Calculated properties

With r2SCAN+rVV10, we obtain for SnO [P63mc] an energy relative to the P4/nmm phase of 571.1 meV per atom.
Calculations on sederholmite (nickel selenide) with LDA (remark: doubtful: it includes the strain energy of another functional's geometry) yield an energy relative to the P4/nmm phase of -44.52 meV per atom.